Computed values

Crystal & Symmetry & Case & Method & Remark & Result \\
\hline
NaCl-type plutonium monobismuthide & - & (110) face, 8.9-Å-thick slab & DFT-PBEsol & not the ground state & work function 3.9 eV \\
Zr₃TiVN₅ & Imm2, No. 44 & (010) face, 8.9-Å-thick slab & DFT-PBEsol & not the ground state; doubtful & surface energy σ 1.4 J m-2 \\